| Formula | Symmetry | Case | Functional | Remark | Vacancy trapping energy of interstitial helium neglecting zero-point energy (positive when trapping is favorable) [eV] | ZPE-corrected binding energy of interstitial helium to the vacancy (positive for attraction) [eV] |
|---|---|---|---|---|---|---|
| iridium monosilicide | Pnma, no. 62 | He at a vacancy trap on the Si sublattice, He adjacent to 6 Ir and 2 Si | r2SCAN | not checked against measurements | 1.96 | 2.03 |